DFT results

- monoclinic HfO₂ (-111) surface after fluorination (18.3 × 10¹⁴ F atoms/cm²), surface Hf atom (bonded to 3 O and 4 F, and to S of the adsorbate; 2.1 Å below the adsorbate-free surface's top heavy atom) beside intact adsorbed BuSH, surface coverage 0.76 nm⁻²: HSE06 ΔSCF on r2SCAN+rVV10 geometries (remark: its lab check passed, but had no case like this; the surface is metastable, as it has a lower form; a bond of the surface opens; less sure, as electrons probably drifted into a level that the hole pulls down; less sure for a transition metal in a compound) Hf 4f7/2 chemical shift referenced to the substrate's own Hf 4f7/2 line 0.86 eV